Computed values

ordered Ti0.5Zr0.5Sn0.5Si0.5O4 (space group P-1) by hybrid DFT (HSE06) (remark: doubtful: it includes the strain energy of another functional's geometry) → energy relative to the composition-weighted average of TiSn2SiO8 and TiZr2SiO8 in their C2/m forms 12.30 meV/atom